First-principles data

Compound & Space group & Case & Method & Remark & Result \\
\hline
Pd2LaSi2 & #139 & - & r2SCAN + SOC + Boltzmann transport & the same calculation in r2SCAN missed its lab check & a-axis phonon-limited resistivity at 295 K 25.7 μΩ·cm; ρc(295 K), phonon-limited 10.8 μΩ·cm; ρph,avg at 295 K (average over directions) 17.6 μΩ·cm \\
Ba2N & R-3m & - & RPBE + Boltzmann transport with electron-phonon scattering & the same calculation in r2SCAN missed its lab check; without dispersion, so weakly bound layers or chains may lie too far apart & a-axis phonon-limited resistivity at 295 K 53.8 μΩ·cm; ρc(295 K), phonon-limited 922 μΩ·cm; resistivity due to phonon scattering at T = 295 K (1/σ_avg, with σ averaged over directions) 78.4 μΩ·cm; λ_mfp at 295 K, from ρλ/ρe-ph 4.48 nm \\
Al (aluminum) & #225 & - & RPBE + Boltzmann transport & - & resistivity due to electron-phonon scattering at 295 K 2.54 μΩ·cm; resistivity due to electron-phonon scattering at 373 K 3.32 μΩ·cm; resistivity due to electron-phonon scattering at 673 K 6.20 μΩ·cm \\
hexagonal tantalum diboride & - & - & PBEsol + Boltzmann transport & the same calculation in r2SCAN missed its lab check & a-axis phonon-limited resistivity at 295 K 9.33 μΩ·cm; ρc(295 K), phonon-limited 9.07 μΩ·cm; ρph,avg at 295 K (average over directions) 9.24 μΩ·cm \\
alpha-yttrium dicarbide & - & - & PBEsol + Boltzmann transport with electron-phonon scattering & the same calculation in r2SCAN missed its lab check & a-axis phonon-limited resistivity at 295 K 15.3 μΩ·cm; ρc(295 K), phonon-limited 9.07 μΩ·cm; resistivity due to phonon scattering at T = 295 K (1/σ_avg, with σ averaged over directions) 12.5 μΩ·cm; λ_mfp at 295 K, from ρλ/ρe-ph 8.04 nm \\
SnP & I4mm & - & r2SCAN + Boltzmann transport & this method missed its lab check & a-axis phonon-limited resistivity at 295 K 5.99 μΩ·cm; ρc(295 K), phonon-limited 47.1 μΩ·cm; ρph,avg at 295 K (average over directions) 8.45 μΩ·cm \\
PdBi2 & I4/mmm & - & PBEsol + Boltzmann transport with electron-phonon scattering & the same calculation in r2SCAN missed its lab check; without dispersion, so weakly bound layers or chains may lie too far apart; the lattice has imaginary phonons at 295 K in one or more functionals & a-axis phonon-limited resistivity at 295 K 23.3 μΩ·cm; ρc(295 K), phonon-limited 28.0 μΩ·cm; resistivity due to phonon scattering at T = 295 K (1/σ_avg, with σ averaged over directions) 24.6 μΩ·cm; λ_mfp at 295 K, from ρλ/ρe-ph 4.75 nm \\
fluorite-type PtGa2 & Fm-3m & - & r2SCAN + SOC + Boltzmann transport & the same calculation in r2SCAN missed its lab check; the phonons aren't converged & resistivity due to electron-phonon scattering at 295 K 11.6 μΩ·cm; resistivity due to electron-phonon scattering at 373 K 14.8 μΩ·cm; resistivity due to electron-phonon scattering at 673 K 26.9 μΩ·cm \\
hcp osmium & - & - & RPBE + Boltzmann transport with electron-phonon scattering & - & a-axis phonon-limited resistivity at 295 K 9.03 μΩ·cm; ρc(295 K), phonon-limited 6.10 μΩ·cm; resistivity due to phonon scattering at T = 295 K (1/σ_avg, with σ averaged over directions) 7.79 μΩ·cm; λ_mfp at 295 K, from ρλ/ρe-ph 7.29 nm \\
CsCl-type TlY & #221 & - & PBEsol + Boltzmann transport with electron-phonon scattering & the same calculation in r2SCAN missed its lab check & resistivity due to electron-phonon scattering at 295 K 35.3 μΩ·cm; λ_mfp at 295 K, from ρλ/ρe-ph 5.55 nm \\
B19 WIr & Pmma & - & PBEsol + Boltzmann transport & the same calculation in r2SCAN missed its lab check & a-axis phonon-limited resistivity at 295 K 9.92 μΩ·cm; phonon-limited electrical resistivity along b at 295 K 9.90 μΩ·cm; ρc(295 K), phonon-limited 10.4 μΩ·cm; ρph,avg at 295 K (average over directions) 10.1 μΩ·cm \\
Au2Nb & #191 & - & r2SCAN + SOC + Boltzmann transport & the same calculation in r2SCAN missed its lab check; the phonons aren't converged; the lattice has imaginary phonons at 295 K in one or more functionals & a-axis phonon-limited resistivity at 295 K 28.1 μΩ·cm; ρc(295 K), phonon-limited 20.0 μΩ·cm; ρph,avg at 295 K (average over directions) 24.8 μΩ·cm \\
B32 ZnLi & - & - & RPBE + Boltzmann transport & the same calculation in r2SCAN missed its lab check & resistivity due to electron-phonon scattering at 295 K 8.86 μΩ·cm; resistivity due to electron-phonon scattering at 373 K 11.5 μΩ·cm; resistivity due to electron-phonon scattering at 673 K 21.3 μΩ·cm \\
K (potassium) & #63 & lattice constants ordered as a < b < c & r2SCAN + Boltzmann transport with electron-phonon scattering & in the main functional it relaxed into a higher symmetry & a-axis phonon-limited resistivity at 295 K 3.19 μΩ·cm; phonon-limited electrical resistivity along b at 295 K 3.19 μΩ·cm; ρc(295 K), phonon-limited 3.22 μΩ·cm; resistivity due to phonon scattering at T = 295 K (1/σ_avg, with σ averaged over directions) 3.20 μΩ·cm; λ_mfp at 295 K, from ρλ/ρe-ph 71.8 nm \\
Ag2Lu & #139 & - & RPBE + Boltzmann transport with electron-phonon scattering & the same calculation in r2SCAN missed its lab check & a-axis phonon-limited resistivity at 295 K 7.80 μΩ·cm; ρc(295 K), phonon-limited 7.26 μΩ·cm; resistivity due to phonon scattering at T = 295 K (1/σ_avg, with σ averaged over directions) 7.61 μΩ·cm; λ_mfp at 295 K, from ρλ/ρe-ph 21.2 nm \\
Li2AuGa & F-43m & - & r2SCAN + Boltzmann transport & this method missed its lab check & resistivity due to electron-phonon scattering at 295 K 8.52 μΩ·cm; resistivity due to electron-phonon scattering at 373 K 11.0 μΩ·cm; resistivity due to electron-phonon scattering at 673 K 20.4 μΩ·cm \\
CrB-type CaSi & Cmcm & axes c < a < b & r2SCAN + Boltzmann transport with electron-phonon scattering & this method missed its lab check & a-axis phonon-limited resistivity at 295 K 40.0 μΩ·cm; phonon-limited electrical resistivity along b at 295 K 66.4 μΩ·cm; ρc(295 K), phonon-limited 23.4 μΩ·cm; resistivity due to phonon scattering at T = 295 K (1/σ_avg, with σ averaged over directions) 36.2 μΩ·cm; λ_mfp at 295 K, from ρλ/ρe-ph 8.38 nm \\
PtTe & #166 & - & RPBE + Boltzmann transport with electron-phonon scattering & the same calculation in r2SCAN missed its lab check; without dispersion, so weakly bound layers or chains may lie too far apart & a-axis phonon-limited resistivity at 295 K 13.8 μΩ·cm; ρc(295 K), phonon-limited 34.9 μΩ·cm; resistivity due to phonon scattering at T = 295 K (1/σ_avg, with σ averaged over directions) 17.3 μΩ·cm; λ_mfp at 295 K, from ρλ/ρe-ph 7.50 nm \\
TiAl2 & #65 & a < b setting & RPBE + Boltzmann transport & the same calculation in r2SCAN missed its lab check & a-axis phonon-limited resistivity at 295 K 14.9 μΩ·cm; phonon-limited electrical resistivity along b at 295 K 20.7 μΩ·cm; ρc(295 K), phonon-limited 26.0 μΩ·cm; ρph,avg at 295 K (average over directions) 19.5 μΩ·cm \\
rutile-type iridium oxide & - & - & r2SCAN + Boltzmann transport & this method missed its lab check & a-axis phonon-limited resistivity at 295 K 7.18 μΩ·cm; ρc(295 K), phonon-limited 11.9 μΩ·cm; ρph,avg at 295 K (average over directions) 8.27 μΩ·cm \\
Ir2YSi2 & #139 & - & PBEsol + Boltzmann transport & the same calculation in r2SCAN missed its lab check & a-axis phonon-limited resistivity at 295 K 24.6 μΩ·cm; ρc(295 K), phonon-limited 10.8 μΩ·cm; ρph,avg at 295 K (average over directions) 17.3 μΩ·cm \\
rocksalt zirconium nitride & - & - & PBEsol + Boltzmann transport with electron-phonon scattering & the same calculation in r2SCAN missed its lab check & resistivity due to electron-phonon scattering at 295 K 10.9 μΩ·cm; λ_mfp at 295 K, from ρλ/ρe-ph 6.06 nm \\
rock-salt ScSb & Fm-3m & - & RPBE + Boltzmann transport with electron-phonon scattering & the same calculation in r2SCAN missed its lab check; without dispersion, so weakly bound layers or chains may lie too far apart & resistivity due to electron-phonon scattering at 295 K 18.3 μΩ·cm; λ_mfp at 295 K, from ρλ/ρe-ph 24.2 nm \\
Ni2HfSi2 & #139 & - & r2SCAN + SOC + Boltzmann transport & the same calculation in r2SCAN missed its lab check & a-axis phonon-limited resistivity at 295 K 15.5 μΩ·cm; ρc(295 K), phonon-limited 8.44 μΩ·cm; ρph,avg at 295 K (average over directions) 12.1 μΩ·cm \\
4H hexagonal silver & - & - & r2SCAN + Boltzmann transport with electron-phonon scattering & - & a-axis phonon-limited resistivity at 295 K 1.94 μΩ·cm; ρc(295 K), phonon-limited 1.87 μΩ·cm; resistivity due to phonon scattering at T = 295 K (1/σ_avg, with σ averaged over directions) 1.92 μΩ·cm; λ_mfp at 295 K, from ρλ/ρe-ph 44.9 nm \\
TiAl3-type Ga3Ta & - & - & RPBE + Boltzmann transport with electron-phonon scattering & the same calculation in r2SCAN missed its lab check & a-axis phonon-limited resistivity at 295 K 32.5 μΩ·cm; ρc(295 K), phonon-limited 36.7 μΩ·cm; resistivity due to phonon scattering at T = 295 K (1/σ_avg, with σ averaged over directions) 33.8 μΩ·cm; λ_mfp at 295 K, from ρλ/ρe-ph 10.0 nm \\
RhMg2 & #139 & - & PBEsol + Boltzmann transport & the same calculation in r2SCAN missed its lab check & a-axis phonon-limited resistivity at 295 K 6.85 μΩ·cm; ρc(295 K), phonon-limited 5.06 μΩ·cm; ρph,avg at 295 K (average over directions) 6.13 μΩ·cm \\
AuCa & #63 & lattice constants a < c < b & RPBE + Boltzmann transport with electron-phonon scattering & the same calculation in r2SCAN missed its lab check & a-axis phonon-limited resistivity at 295 K 22.7 μΩ·cm; phonon-limited electrical resistivity along b at 295 K 17.4 μΩ·cm; ρc(295 K), phonon-limited 10.2 μΩ·cm; resistivity due to phonon scattering at T = 295 K (1/σ_avg, with σ averaged over directions) 15.0 μΩ·cm; λ_mfp at 295 K, from ρλ/ρe-ph 9.63 nm \\
L12 Rh3Ta & - & - & r2SCAN + SOC + Boltzmann transport & the same calculation in r2SCAN missed its lab check & resistivity due to electron-phonon scattering at 295 K 8.58 μΩ·cm; resistivity due to electron-phonon scattering at 373 K 11.1 μΩ·cm; resistivity due to electron-phonon scattering at 673 K 20.8 μΩ·cm \\
Pt2Si & I4/mmm & - & PBEsol + Boltzmann transport with electron-phonon scattering & the same calculation in r2SCAN missed its lab check & a-axis phonon-limited resistivity at 295 K 4.64 μΩ·cm; ρc(295 K), phonon-limited 3.34 μΩ·cm; resistivity due to phonon scattering at T = 295 K (1/σ_avg, with σ averaged over directions) 4.10 μΩ·cm; λ_mfp at 295 K, from ρλ/ρe-ph 30.8 nm \\
MgHg2 & I4/mmm & - & r2SCAN + Boltzmann transport with electron-phonon scattering & this method missed its lab check & a-axis phonon-limited resistivity at 295 K 13.8 μΩ·cm; ρc(295 K), phonon-limited 22.0 μΩ·cm; resistivity due to phonon scattering at T = 295 K (1/σ_avg, with σ averaged over directions) 15.7 μΩ·cm; λ_mfp at 295 K, from ρλ/ρe-ph 8.27 nm \\
B2 RhAl & Pm-3m & - & RPBE + Boltzmann transport & the same calculation in r2SCAN missed its lab check & resistivity due to electron-phonon scattering at 295 K 4.89 μΩ·cm; resistivity due to electron-phonon scattering at 373 K 6.40 μΩ·cm; resistivity due to electron-phonon scattering at 673 K 12.0 μΩ·cm \\